Calculated properties

Crystal	Symmetry	System	Method	ΔE_f [eV/atom]
ScPdAs	Pnma	-	r2SCAN+rVV10	-1.23
AgCo2InTe6	P21	no spin	r2SCAN+rVV10	-0.17
NiSb2S4	R-3m	-	r2SCAN+rVV10	-0.28
La2MgZrSe6	Pnnm	NSP calculation	r2SCAN	-1.89
Gd2Ni2O5	P21/m	-	r2SCAN+U	-2.51
SiAs2Se7	P63mc	-	r2SCAN+rVV10	0.05
MnZrSe3	P21/m	-	r2SCAN+rVV10	-1.26
Hf3GeC2	R-3m	-	r2SCAN	-0.97